DFT results

r2SCAN+rVV10 gives Cu2PtCl6 in C2/m a K0 of 21 GPa. DFT-HSE06 predicts that Cs2NaMoF6 in Fm-3m has a calculated smallest direct band-gap energy Eg,dir of 4.58 eV. DFT-HSE06 gives Sr2PuRuO6 in I4/m a calculated band gap of 1.5 eV. DFT-HSE06 predicts that Ga₂BeS₄ in Pc, monoclinic has a calculated band gap of 3.8 eV. DFT-r2SCAN predicts that Cu₂GeP₂ in I-42d, tetragonal (spin polarization neglected) has a ΔHf of 0.0 eV atom⁻¹. r2SCAN with independent particles and HSE06's gap, at long wavelengths gives MgP4 in P21/c (gap: HSE06, wavelength: 589, thickness: 500) a static refractive index in the independent-particle approximation of 2.98 and an independent-particle birefringence Δn in the long-wavelength limit of 0.219. DFT-PBE gives InVTi₂ in P4₂/mmc, tetragonal a calculated band gap of 0.0 eV. the RPA on formation and cohesion (on PBEsol's orbitals) gives SnCuPd₂ in Pmmn, orthorhombic an E_coh (RPA) of 3.82 eV atom⁻¹.